Computed values

fluorine incorporated in place of oxygen in an amorphous InGaZnO4 network quenched at 3 kelvin per picosecond, where the removed O had bonds to Ga (1.85 Å), Zn (1.97 and 2.14 Å) and In (2.21 Å)
functional: HISS
remark: a learned potential made the glass; not checked against measurements; one site in one model
Fermi level, counted upwards from the conduction band minimum, at which the ion takes two electrons and parts into a neutral O vacancy and a distant ion (charge +1): 0.55 eV